First-principles data

C6H6In2F2S4 [P-1], P = 1 GPa | rVV10 | volume per atom: 14.1 Å^3/atom
NaLiZnO2 [P3m1], uniaxial [0001] strain of -2.4% | PBEsol | volume per atom: 10.7 Å^3/atom